First-principles data

| crystal | symmetry | system | functional | remark | result | experiment |
|---|---|---|---|---|---|---|
| Mo₂W₃Nb | Imma, no. 74 | - | SevenNet-l3i5 (machine-learned potential) | without LO-TO splitting | highest optical phonon frequency at Γ 217 1/cm | - |
| Ga₃Ir₄TaCa₂ | C222, no. 21 | Si on the Ga site (4-fold site), 1/9 substitution | GGA-PBEsol | doubtful: it relaxed to a cell whose proportions differ from the given one's by over 8% | ΔE_sub -0.7 eV | - |
| perovskite CrCaO₃ | - | (001) slab, 10.5 Å thin film | vdW-DF-C09 | not the ground state | magnetic moment per atom 0.4 μ_B/atom | - |
| Ni₁₃V₂ | P1̄, no. 2 | (010) slab, 11.4 Å thin film | r²SCAN | - | mean nearest-neighbour distance 2.398 Å; geometric slab thickness excluding atomic radii 10.86 Å; smallest interatomic separation 2.331 Å | - |
| α-phosphorus(V) nitride | C2/c, no. 15 | As on the N site (site 2 of 3), 1/20 substitution | r2SCAN+D3(BJ) | - | ΔE_sub 3.9 eV | - |
| Cu₆TaTi₂ | P6/mmm, no. 191 | Li on the Cu site, dopant: Li, 8.33% | r²SCAN | - | lattice constant a 7.339 Å; c-axis length 2.554 Å; average bond length at the dopant site (11 nearest neighbors) 2.652 Å; atomic volume change ΔΩ/Ω_0 0.473 % | - |
| Ni6Cu2SnPb11 | Pm | - | DFT-LDA | - | density of states within about 0.4 eV of the Fermi energy 0.531 states/eV per atom | - |
| GaMn₈Ti₃ | P3m1, no. 156 | Hf on the Ti site (next to 12 Mn and 4 Ti), 1/9 substitution | vdW-DF-cx | - | density of states within about 0.4 eV of the Fermi energy 1.156 states/eV per atom | - |
| purple plague (gold dialuminide) | - | Mo on the Au site, dopant: Mo, 12.5% | r²SCAN | - | lattice constant a 6.024 Å; average bond length at the dopant site (8 nearest neighbors) 2.575 Å; atomic volume change ΔΩ/Ω_0 0.962 % | - |
| Zn₃PdY₃Si₂ | P31m, no. 157 | neutral Zn on the Si site, 27 atoms/cell | r²SCAN | - | density of states within about 0.4 eV of the Fermi energy 0.430 states/eV per atom | - |
| Fe6GeSi | P4/mmm | - | PBEsol+DMFT | - | maximum long-time d-shell magnetic moment in the paramagnetic phase 1.464 μB; largest instantaneous d-shell magnetic moment 2.151 μB | - |
| platinum monosilicide | I4/mcm, no. 140 | (100) slab, 8.2 Å thin film | GGA-PBEsol | - | workfunction 4.7 eV | PtSi (Pnma): work function 5.4 eV (300 K) |
| zirconium orthogermanate | I4₁/amd, no. 141 | - | GGA-PBEsol | - | C13 142.4 GPa; C33 436.3 GPa; C44 85.93 GPa; Poisson's ratio (Hill) 0.319; longitudinal sound speed in the polycrystalline material 7.690 km/s; transverse acoustic velocity v_T in polycrystalline form 3.964 km/s | - |
| SnH₂F₂ | P2₁, no. 4 | - | HSEsol | - | calculated lowest direct bandgap 4.947 eV | - |
| ordered AlP₀.₄As₀.₆ | C2, no. 5 | (100) slab, 8.8 Å thin film | vdW-DF-cx | - | calculated energy band gap 0.4 eV | - |
| NaBGeO₄ | I4̄, no. 82 | (100) slab, 9.6 Å thin film | HSE | - | E_vac − E_CBM 3.6 eV | - |
| W3Mo2S7Se3 | Cm | sheet, 1 layer | HISS+SOC | - | electron effective mass m* 0.33 m_e | - |
| ZnBeS₂ | Pna2₁, no. 33 | Cu on the Zn site, 1/8 substitution | r2SCAN+D3(BJ) | - | net magnetic moment of the simulation cell (spin only) 0.999 μB; largest single-site spin moment (m_max) 0.403 μB | - |
| NbAu2 | I4/mmm | (001) surface, 18.1 Å film | rVV10+SOC | - | workfunction 4.8 eV | - |
| CsLaSTe | R3m, no. 160 | - | SG4 | - | calculated energy band gap 1.5 eV | - |
| AuCo₂Zr₂ | P4/mbm, no. 127 | (100) slab, 6.9 Å thin film | DFT-LDA | - | density of states within about 0.2 eV of the Fermi energy 0.927 states/eV per atom | - |
| Al₃GaW₃Ge₂ | C2, no. 5 | - | HSE | doubtful: it includes the strain energy of another functional's geometry | formation energy from the elements -0.1 eV atom⁻¹ | - |
| HfCo2Ga | Fm-3m | - | GGA-PBEsol | - | density of states within about 0.4 eV of the Fermi energy 0.567 states/eV per atom; spin polarization near the Fermi level 33.18 %; largest single-site spin moment (m_max) 0.552 μB | - |
| Mg2TiSn | P4/mmm | neutral Ti-on-Mg antisite, 32-atom cell | r²SCAN | - | average outward breathing displacement of the defect's nearest neighbours -0.049 Å; largest atomic shift in the host crystal 0.074 Å | - |